r2SCAN+U run on Ba1 Li2 Mn1 O8 V2 (space group P-3, #147) finished: formation energy = -2.63 eV per atom
r²SCAN run on Ag1 O3 Sr2 (space group Immm, #71) finished: formation energy = -2.11 eV per atom
r²SCAN run on Li2CN2 (space group I4/mmm) finished: formation energy = -0.77 eV per atom
r2SCAN+rVV10 run on As2 O7 Zn2 (space group C2/m, #12) finished: formation energy = -1.52 eV per atom
r²SCAN run on Ga1 O6 Sm3 (space group Cmc21, #36) finished: formation energy = -3.36 eV per atom
r²SCAN run on Hf7 Te1 (space group Fm-3m, #225) finished: formation energy = -0.08 eV per atom
r²SCAN run on Cu1 Ir2 La2 (space group Immm, #71) finished: formation energy = -0.62 eV per atom
r²SCAN run on Ge2 Rh1 Zr2 (space group C2/m, #12) finished: formation energy = -0.92 eV per atom
r2SCAN+U run on O5 Sb1 V1 (space group Pnma, #62) finished: formation energy = -1.92 eV per atom
r2SCAN+rVV10 run on P1 S1 Y2 (space group R-3m, #166) finished: formation energy = -2.17 eV per atom
r2SCAN+rVV10 run on La4 Mg1 (space group I4/mmm, #139) finished: formation energy = -0.06 eV per atom
r2SCAN+rVV10 run on Hg1 K2 Te2 (space group Ibam, #72) finished: formation energy = -0.88 eV per atom
r²SCAN run on Ag2 Ge1 Hg1 S4 (space group Pna21, #33) finished: formation energy = -0.30 eV per atom
r²SCAN run on Ag3BiSe4 (space group C2/m) finished: formation energy = -0.19 eV per atom
r²SCAN run on As4 Ba3 Pt4 (space group Immm, #71) finished: formation energy = -0.96 eV per atom
r2SCAN+rVV10 run on tetragonal TlInSe2 finished: formation energy = -0.67 eV per atom
r²SCAN run on Cu2HfGa (space group P63/mmc) finished: formation energy = -0.33 eV per atom
r²SCAN run on Mg1 Ni3 Si2 (space group C2/m, #12) finished: formation energy = -0.44 eV per atom
r²SCAN run on 6H-BaTcO3 (space group P63/mmc, #194) finished: formation energy = -2.43 eV per atom
r²SCAN run on Al15Sn8WO32 (space group P1) finished: formation energy = -2.56 eV per atom
r2SCAN+rVV10 run on α-BaZn2As2 finished: formation energy = -0.85 eV per atom
r²SCAN run on AgTi8O12(SO4)7 (space group P1) finished: formation energy = -2.02 eV per atom
r²SCAN run on Bi1 La3 S6 (space group P21/m, #11) finished: formation energy = -1.98 eV per atom
r²SCAN run on Ba1 La1 Mg1 O6 Ru1 (space group I-4, #82) finished: formation energy = -2.65 eV per atom
r2SCAN0 run on Mg31CrO32 (space group P4/mmm) finished: formation energy = -2.98 eV per atom
HSE06 run on hexagonal SrNiO3 (space group P63/mmc) finished: formation energy = -1.72 eV per atom
r²SCAN run on Mo1 Nb1 W1 (space group Fmm2, #42) finished: formation energy = -0.06 eV per atom
r2SCAN+rVV10 run on Bi1 Ga1 (space group P4/nmm, #129) finished: formation energy = 0.08 eV per atom
r²SCAN run on Al4 Ho1 Zr1 (space group F-43m, #216) finished: formation energy = -0.58 eV per atom
B3LYP run on O15 S1 Zn16 (space group Cm, #8) finished: formation energy = -1.60 eV per atom
r2SCANh run on As8 B16 Bi1 P7 (space group I-4, #82) finished: formation energy = -0.18 eV per atom
r2SCAN+U run on Al15 Cu8 Mn1 O32 (space group C2/m, #12) finished: formation energy = -2.55 eV per atom